{"compound": "infinite-layer SrCuO2", "space_group": "P4/mmm", "system": "+0.75% uniaxial strain along [001]", "method": "rMS-RPBEl", "N(E) within ~0.2 eV of EF [states/eV per atom]": 0.178, "mean carrier speed at the Fermi energy [10⁵ m/s]": 6.877, "strain energy Es [meV atom⁻¹]": 0.303, "uniaxial stress (tension positive) [GPa]": 1.186}
{"compound": "B20-type MnGe", "system": "+2% (111) biaxial strain, out-of-plane dimension fixed", "method": "DFT-PBEsol", "average nearest-neighbor distance [Å]": 2.410, "d_min(Ge–first shell) [Å]": 2.387, "longest Ge–neighbour distance in the first coordination sphere [Å]": 2.959}
{"compound": "triclinic iron rhodium selenide FeRh2Se4", "space_group": "#2", "method": "DFT-HSE06", "remark": "doubtful: the cell isn't fully relaxed", "maximum site-projected spin moment [μ_B]": 3.539}
{"compound": "Lu8Fe2InGa5", "space_group": "I4/mmm", "method": "DFT-PBEsol", "N(E) within ~0.4 eV of EF [states/eV per atom]": 0.560, "isotropic shear modulus μ (Hill approximation) [GPa]": 46.49, "VRH Young's modulus [GPa]": 117.7, "C11 [GPa]": 154.7, "C12 [GPa]": 34.77, "C13 [GPa]": 66.40}
{"compound": "tetragonal Co-Au compound CoAu3", "space_group": "#139", "method": "MACE-MPA-0 (machine-learned potential)", "remark": "not the ground state", "softest optical mode frequency at q = 0 (negative if unstable) [1/cm]": 77.55}
{"compound": "rhombohedral Nb-Mo compound Nb2Mo5", "space_group": "#166", "method": "optPBE-vdW", "atomic volume [Å³/atom]": 16.5}
{"compound": "cubic Hf-Mn-Ir-Rh compound HfMnIrRh", "space_group": "#216", "method": "DFT-r2SCAN", "E_f [eV atom⁻¹]": -0.87}
{"compound": "WCo6Al5", "space_group": "Cmmm", "system": "spins alternating (001) planes", "method": "DFT-PBEsol", "net spin moment [μB/atom]": 0.00}
{"compound": "orthorhombic Ca-Ni-Al compound Ca2Ni2Al", "space_group": "#71", "method": "DFT-r2SCAN", "atomic volume [Å³/atom]": 19.7}
{"compound": "orthorhombic Ti-Cu-Ag compound Ti2Cu3Ag3", "space_group": "#25", "system": "biaxial ε∥ = +1.2%, (001) plane", "method": "DFT-r2SCAN", "atomic volume [Å³/atom]": 15.1}
{"compound": "MgLa2HfO6", "space_group": "R-3", "method": "DFT-PBEsol", "atomic volume [Å³/atom]": 12.8}
{"compound": "SnSc2Se4", "space_group": "R-3m", "method": "r2SCAN+rVV10", "directional harmonic mean hole mass ⟨1/mh*⟩⁻¹ [m_e]": 0.646}
{"compound": "CaCu2Sn2", "space_group": "P4/nmm", "method": "r2SCAN-L", "E_f [eV atom⁻¹]": -0.28}
{"compound": "tetragonal BaSr2MgAs2O", "space_group": "#107", "method": "DFT-HSE06", "E_f [eV atom⁻¹]": -1.49}
{"compound": "tetragonal gold silver indium antimonide Au3AgIn3Sb2", "space_group": "#119", "system": "biaxial ε∥ = -3%, (110) plane", "method": "DFT (LDA)", "N(E) within ~0.2 eV of EF [states/eV per atom]": 0.290}
{"compound": "monoclinic scandium oxide Sc2O3", "space_group": "#12", "method": "SOGGA11", "directional harmonic mean hole mass ⟨1/mh*⟩⁻¹ [m_e]": 2.709}
{"compound": "Ga3AlSe2S2", "space_group": "P3m1", "system": "+2.4% uniaxial strain along [1-100], other dimensions held", "method": "DFT-r2SCAN", "computed band gap [eV]": 1.65}
{"compound": "Hf2In2C", "space_group": "R-3m", "method": "DFT (LDA)", "atomic volume [Å³/atom]": 18.5}
{"compound": "orthorhombic Zn-Ni compound ZnNi5", "space_group": "#65", "system": "uniaxial strain ε = -3% along [100]", "method": "DFT-r2SCAN", "net spin moment [μB/atom]": 0.42}
{"compound": "monoclinic Sc3PS2", "space_group": "#15", "method": "DFT-PBEsol", "atomic volume [Å³/atom]": 17.5}
{"compound": "cubic Zr-Rh-Ga compound ZrRh2Ga", "space_group": "#225", "method": "PBEsol+DMFT", "largest lasting magnetic moment of any d shell in the paramagnetic regime [μ_B]": 0.103, "highest instantaneous on-site magnetic moment of the d electrons [μ_B]": 1.209, "mass enhancement factor": 1.109}
{"compound": "W2Cu", "space_group": "P63/mmc", "method": "DFT-r2SCAN", "crystallographic density Dx [g/cm³]": 16.51, "average nearest-neighbor distance [Å]": 2.556, "a-axis lattice constant [Å]": 4.357, "unit-cell parameter c [Å]": 5.275, "average distance from the W site to its first coordination shell [Å]": 2.869}
{"compound": "rhombohedral NbAs6O12", "space_group": "#148", "method": "SevenNet-l3i5 (machine-learned potential)", "softest optical mode frequency at q = 0 (negative if unstable) [1/cm]": 46.48}
{"compound": "monoclinic chromium manganese iodide CrMn2I6", "space_group": "#12", "system": "+1% (001) biaxial strain, out-of-plane dimension fixed", "method": "DFT-HSE06", "net spin moment [μB/atom]": 1.56}